ordered Hf<sub>2</sub>In<sub>0.5</sub>Ga<sub>0.5</sub> in C2/m
functional: BLYP
theoretical bandgap: 0.00 eV

C<sub>2</sub>N<sub>4</sub>O<sub>4</sub>S<sub>3</sub> in C2/c
functional: rVV10
theoretical bandgap: 1.54 eV

ZrAl<sub>2</sub>PbO<sub>6</sub> in P4/mmm
functional: mBJ
theoretical bandgap: 2.36 eV

Ni<sub>2</sub>PdPtFe<sub>6</sub> in P4mm, -1.5% biaxial strain in the (001) plane
functional: DFT (r2SCAN)
theoretical bandgap: 0.00 eV

ScNiAl2 in Cmcm, +3.6% uniaxial strain along [100], other dimensions held
functional: N12
theoretical bandgap: 0.00 eV

CrPt4CoP in P4/mmm
functional: AM05
remark: doubtful
theoretical bandgap: 0.00 eV

Rh<sub>7</sub>Ir in Fm-3m
functional: BLYP
theoretical bandgap: 0.00 eV

CuB2SiO6 in R-3
functional: DFT-PBEsol
theoretical bandgap: 0.00 eV

MgRb<sub>2</sub>IBr<sub>3</sub> in Immm, at 3 GPa
functional: optB86b-vdW
theoretical bandgap: 3.59 eV

BaSrAu2S2F2 in P4mm
functional: SCAN
theoretical bandgap: 0.65 eV

Sn3PbO8 in Immm
functional: hybrid DFT (HSE06)
theoretical bandgap: 1.87 eV

In<sub>3</sub>Ga<sub>4</sub>P<sub>5</sub>As<sub>2</sub> in R3m
functional: DFT-PBEsol
theoretical bandgap: 0.16 eV

Mg2ZrPbO6 in R3, +1% biaxial strain in the (0001) plane
functional: RS-DDH
theoretical bandgap: 4.26 eV

SnSi7C2 in Cm, -0.8% biaxial strain in the (001) plane
functional: hybrid DFT (HSE06)
remark: doubtful
theoretical bandgap: 0.26 eV

In<sub>9</sub>ScCa<sub>2</sub> in I4/mmm, on the lattice of Ca2LaIn9
functional: DFT-PBEsol
theoretical bandgap: 0.00 eV

PdTiSi in P-62m
functional: HSEsol
theoretical bandgap: 0.00 eV

K2NiCoH6 in P-3m1
functional: N12-SX
theoretical bandgap: 0.00 eV

HgCu<sub>2</sub>GeS<sub>2</sub>Te<sub>2</sub> in C2
functional: DFT-PBEsol
theoretical bandgap: 0.00 eV

GeSb<sub>2</sub>SeTe<sub>3</sub> in Pm
functional: hybrid DFT (HSE06)
theoretical bandgap: 0.45 eV

InSH in Pm, +2% uniaxial strain along [001]
functional: SCAN+rVV10
theoretical bandgap: 1.89 eV

Al<sub>4</sub>InAsSb<sub>4</sub> in I-4, at 1 GPa
functional: hybrid DFT (HSE06)
theoretical bandgap: 1.80 eV

Zn<sub>6</sub>MgS<sub>6</sub>Se in R3m, at 0.5 GPa
functional: hybrid DFT (HSE06)
theoretical bandgap: 2.78 eV

Rh<sub>4</sub>Sb<sub>4</sub>SeS<sub>3</sub> in R3, +3% biaxial strain in the (0001) plane
functional: GLLB-SC
theoretical bandgap: 0.86 eV

C<sub>18</sub>H<sub>8</sub>N<sub>4</sub>S<sub>2</sub> in C2/m
functional: PBE0
theoretical bandgap: 2.27 eV